First-principles data

hybrid DFT (HSE06) run on IrNi2ZnB (P4/mmm) finished: density of states within about 0.2 eV of the Fermi level = 0.121 states/eV per atom, shear modulus (Hill average) = 88.48 GPa, Young's modulus (Hill average) = 232.3 GPa, elastic constant C11 = 369.5 GPa, elastic constant C12 = 95.17 GPa, elastic constant C13 = 106.9 GPa
vdW-DF-cx run on NbMnRuIr (F-43m) finished: density of states within about 0.2 eV of the Fermi level = 0.371 states/eV per atom, mean Fermi velocity = 4.094 10⁵ m/s, spin polarisation near the Fermi level = 24.37 %, largest spin moment on one atom = 3.796 μB
r²SCAN+rVV10 run on MgScPtAu (F-43m), on the lattice of MgScPtCu finished: density of states within about 0.2 eV of the Fermi level = 0.410 states/eV per atom, mean Fermi velocity = 9.389 10⁵ m/s
TM run on AlInS2 (R-3m) finished: density of states within about 0.2 eV of the Fermi level = 0.098 states/eV per atom
optB86b-vdW run on Hf2Pd3Pt3 (Fmmm) finished: volume = 15.9 Å³/atom
PET-OMat-S (machine-learned potential) run on YTlPbI6 (P312) finished: bulk modulus = 10 GPa
HISS run on V2GaC MAX phase (remark: without LO-TO splitting) finished: highest zone-center phonon frequency = 715 cm-1
SevenNet-0 (machine-learned potential) run on TiNbO4 (I-4m2), -1% uniaxial strain along [001] finished: energy relative to the unstrained cell = 0.337 meV/atom, uniaxial stress, positive in tension = -0.839 GPa
DFT-PBEsol run on Pd2FeAu (P4/mmm) finished: elastic constant C13 = 160.9 GPa, elastic constant C33 = 245.3 GPa, elastic constant C44 = 80.93 GPa, largest spin moment on one atom = 3.062 μB, Poisson's ratio (Hill average) = 0.354, longitudinal speed of sound in a polycrystal = 4.505 km/s
HSEsol run on ordered Nb0.5Ta0.5SiC2 (P3m1), -2.4% uniaxial strain along [11-20] (remark: without LO-TO splitting) finished: highest zone-center phonon frequency = 761 cm-1
PBE0 run on MgZnTe2 (Pmc21) finished: calculated band gap = 3.24 eV
r²SCAN+SOC run on La5YAu4Ga2 (I4mm) (remark: doubtful: the average over energy may be far from the value at the Fermi level itself, and can even change the other way) finished: density of states within about 0.4 eV of the Fermi level = 0.746 states/eV per atom